We ran PW91 on AuCu2Sn in Amm2, No. 38 and found that its electronic density of states near the Fermi level (within about 0.2 eV) is 0.290 states/eV per atom.
We ran PBE on WTiO4 in I-4m2, No. 119 (-2% (001) biaxial strain) and found that its electronic density of states near the Fermi level (within about 0.2 eV) is 0.282 states/eV per atom, its E(ε) − E(0) is 20.10 meV/atom and its average in-plane stress (σ_xx + σ_yy)/2 (tensile > 0) is -15.25 GPa.
When CaFe2PAs in I4mm, No. 107 is calculated with LDA, the electronic density of states near the Fermi level (within about 0.2 eV) is 0.460 states/eV per atom.
We ran PBE on zinc-blende Sn0.5Ge0.5 (remark: doubtful) and found that its electronic density of states near the Fermi level (within about 0.2 eV) is 0.058 states/eV per atom and its relative total energy (I-4m2 phase taken as zero) is -139.7 meV/atom.
We ran PBEsol on Ba2PdO3 in Immm, No. 71 (+3% (001) biaxial strain) and found that its electronic density of states near the Fermi level (within about 0.2 eV) is 0.185 states/eV per atom, its E(ε) − E(0) is 17.46 meV/atom and its average in-plane stress (σ_xx + σ_yy)/2 (tensile > 0) is 5.147 GPa.
When ThSb2 in P4/nmm is calculated with PBEsol, the electronic density of states near the Fermi level (within about 0.2 eV) is 0.391 states/eV per atom, the Hill shear modulus is 32.16 GPa, the Hill-averaged Young's modulus is 85.20 GPa, the elastic tensor component C11 is 127.2 GPa, the elastic tensor component C12 is 77.15 GPa and the elastic tensor component C13 is 55.07 GPa.
We ran LDA on CrTi2HfN4 in P2/m, No. 10 (-0.8% (001) biaxial strain) and found that its electronic density of states near the Fermi level (within about 0.2 eV) is 0.435 states/eV per atom, its spin polarisation in the vicinity of the Fermi level is -10.16 %, its maximum site-projected spin moment is 1.294 μ_B, its E(ε) − E(0) is 2.199 meV/atom and its average in-plane stress (σ_xx + σ_yy)/2 (tensile > 0) is -4.584 GPa.
When Cu3Au-type Pt3Zn is calculated with PBEsol, the electronic density of states near the Fermi level (within about 0.2 eV) is 0.913 states/eV per atom and the avg. Fermi velocity v_F is 4.014 10⁵ m/s.
When CrCoNi2B4 in Pm, No. 6 (+1.5% (001) biaxial strain) is calculated with PBE, the electronic density of states near the Fermi level (within about 0.2 eV) is 0.459 states/eV per atom, the E(ε) − E(0) is 3.999 meV/atom and the average in-plane stress (σ_xx + σ_yy)/2 (tensile > 0) is 5.584 GPa.
When GeBiSbTe4 in R3m (+1.6% uniaxial strain along [1-100]) is calculated with rev-vdW-DF2 (remark: doubtful), the electronic density of states near the Fermi level (within about 0.2 eV) is 0.187 states/eV per atom.
When Ba2NbSnO6 in P4/mmm, No. 123 (-0.75% (001) biaxial strain) is calculated with PBE (remark: doubtful), the electronic density of states near the Fermi level (within about 0.2 eV) is 0.256 states/eV per atom.
We ran PBEsol on Mn2CoNiSb2 in R3m, No. 160 (P = 12 GPa) and found that its electronic density of states near the Fermi level (within about 0.2 eV) is 0.315 states/eV per atom, its spin polarisation in the vicinity of the Fermi level is 99.97 % and its maximum site-projected spin moment is 3.271 μ_B.
When TiTaSi2 in Pmm2 is calculated with PBEsol, the electronic density of states near the Fermi level (within about 0.2 eV) is 0.556 states/eV per atom and the avg. Fermi velocity v_F is 4.926 10⁵ m/s.
When ordered PtSb0.5As0.5 in P-6m2, No. 187 (+1% (0001) biaxial strain) is calculated with r2SCAN (remark: doubtful: the average over energy may be far from the value at the Fermi level itself, and can even change the other way), the electronic density of states near the Fermi level (within about 0.2 eV) is 0.435 states/eV per atom.
We ran SCAN on Ta3As5 in Pmmm, No. 47 (P = 12 GPa) and found that its electronic density of states near the Fermi level (within about 0.2 eV) is 0.506 states/eV per atom.
We ran PBE on VNbO4 in Cmmm (+2% biaxial strain in the (100) plane, other dimensions held) and found that its electronic density of states near the Fermi level (within about 0.2 eV) is 0.592 states/eV per atom, its spin polarisation in the vicinity of the Fermi level is 91.21 %, its maximum site-projected spin moment is 1.695 μ_B, its E(ε) − E(0) is 12.12 meV/atom and its average in-plane stress (σ_xx + σ_yy)/2 (tensile > 0) is 8.507 GPa.